PBEsol predicts that B2 MnPd [Pm-3m] (+1.8% shear strain between [110] and [001]) (remark: not the ground state) has a minimum optical phonon frequency ω_min at the Γ point (imaginary modes negative) of 202.1 cm^-1. PET-OMat-S (machine-learned potential) predicts that Ba2MgCl6 [P-62m] (remark: without LO-TO splitting) has a top zone-centre optical mode of 243 cm^-1.